Calculated properties

Formula	Symmetry	System	Functional	N(E) within ~0.2 eV of EF [states/eV per atom]
PtO2	P4_2/mnm	same cell size and shape as SnO2	DFT-PBE	0.664